ZrRh [Pm-3m] by r²SCAN → total magnetic moment per atom 0.0 μB/atom
Li9Y [R-3m] by r²SCAN → total magnetic moment per atom 0.0 μB/atom
radium fluoride [Fm-3m] by r²SCAN → total magnetic moment per atom 0.0 μB/atom
TlRbI4 [I4mm] by r²SCAN → total magnetic moment per atom 0.0 μB/atom
MgCdO2 [Fd-3m] by r²SCAN → total magnetic moment per atom 0.0 μB/atom
hydrogen peroxide [P41212] by r²SCAN+D4 → total magnetic moment per atom 0.0 μB/atom
KSnF3 [R3c] by r²SCAN+rVV10 → total magnetic moment per atom 0.0 μB/atom
potassium germanium bromide [Pna21] by r²SCAN+rVV10 → total magnetic moment per atom 0.0 μB/atom